Compound	Symmetry	System	Theory	net spin magnetization integrated over the cell [μ_B]	Largest single-site spin moment (m_max) [μ_B]
Mg5CuNi2O8	P4/mmm, no. 123	neutral V_Ni defect (site 1 of 2), calculated in a cell of 32 atoms	hybrid DFT (HSE06)	3.801	1.715
LiUO3	R3c, no. 161	Hg_Li defect, site fraction 1/8	DFT (r2SCAN)	7	1.085